DFT results

Q: What does r²SCAN+rVV10 give for L21 Ru2VGe?
A: The net magnetic moment is 0.25 μB/atom.

Q: What does r²SCAN+rVV10 give for the (101) surface of Na7Mg8CdOF23 (Pm)?
A: The surface energy is 0.81 J/m2.

Q: What does DFT-r2SCAN give for KCu3S2 (C2/m)?
A: The density is 4.58 g/cm³, the energy above competing phases is 23 meV/atom and the cohesive energy is 3.65 eV/atom.
When it is measured, the density is 4.46 g/cm³ (CsAg3S2 type, X-ray density, X-ray diffraction).

Q: What does DFT-r2SCAN give for BaY3Pt4 (Pmmn)?
A: The surface energy of the lowest termination of the easiest face is 0.21 J/m² and the work function of the lowest termination of the easiest face is 1.78 eV.

Q: What does r²SCAN+rVV10 give for Co3CuGa4 (Im-3m)?
A: The net magnetic moment is 0.29 μB/atom.

Q: What does r²SCAN+rVV10 give for Cu2Ge2Se3 (I2_13)?
A: The formation energy is -0.12 eV/atom.

Q: What does DFT-r2SCAN give for Ag37Bi2 (P-3)?
A: The net magnetic moment is 0.00 μB/atom.

Q: What does DFT-r2SCAN give for ScTiN2 (P6_3/mmc)?
A: The volume is 10.3 Å³/atom.

Q: What does r²SCAN+rVV10 give for anti-K2NiF4-type Ca4Bi2O?
A: The theoretical band gap is 1.16 eV.

Task: estimate the derived from a search for surface states (r²SCAN+rVV10) result for MgZnBe2Te4 (P21) (remark: may differ on a face or cut of like energy).
Answer: share of the crystal's semilocal gap that the face keeps 100 %

Task: estimate the DFT-r2SCAN result for La4FeIr5 (C2/m).
Answer: net magnetic moment 0.00 μB/atom

Q: What does DFT-r2SCAN give for Hf8In2Al2N5 (P-3m1)?
A: The formation energy is -1.26 eV/atom.

Q: What does DFT-r2SCAN give for pyrochlore Y2Ru2O7 (remark: the magnetic order is undecided)?
A: The net magnetic moment is 0.00 μB/atom.

Task: estimate the r²SCAN+U result for WSi2O6 (C2/c).
Answer: theoretical least direct gap 1.91 eV

Q: What does DFT-r2SCAN give for Ba2BeO3 (C2/m) (remark: without LO-TO splitting)?
A: The highest zone-center phonon frequency is 955 cm-1.

Q: What does r²SCAN, against HSE06's band edges give for interstitial H in Zn2TeSe (I-42d)?
A: The defect's donor level, below the conduction-band bottom is 0.97 eV, the defect's acceptor level, above the valence-band top is 1.24 eV, the defect's deepest level, from the nearer band edge is 0.97 eV and the formation energy of interstitial H⁺ at the valence-band top is 1.03 eV.